Calculations on CsRbAs<sub>3</sub> (Fmmm) with HSE06 yield a ΔE<sub>f</sub> of -0.49 eV/atom. Calculations on BaCaZnNSb (P2<sub>1</sub>/m) with MACE-MPA-0 (machine-learned potential) yield a ΔE<sub>f</sub> of -0.76 eV/atom. With PET-OMat-S (machine-learned potential), we obtain for Nb<sub>2</sub>CrFe<sub>2</sub>Ru (C2/m) a ΔE<sub>f</sub> of -0.10 eV/atom. Calculations on HfPd4Al3 (R-3m) with HSE06 (remark: doubtful: it includes the strain energy of another functional's geometry) yield a ΔE<sub>f</sub> of -0.96 eV/atom. Calculations on Zr4Ti3SnO16 (Pmm2) with MACE-MPA-0 (machine-learned potential) yield a ΔE<sub>f</sub> of -3.11 eV/atom. With WC, we obtain for Cs2SrZn2Se4 (C2/m) (remark: doubtful: it includes the strain energy of another functional's geometry) a ΔE<sub>f</sub> of -1.20 eV/atom. Calculations on Ga4Al3P3Sb4 (R3m) with PBEsol yield a ΔE<sub>f</sub> of -0.19 eV/atom. With HSE06, we obtain for Nb2Pt (I4/mcm) (remark: doubtful: it includes the strain energy of another functional's geometry) a ΔE<sub>f</sub> of -0.49 eV/atom.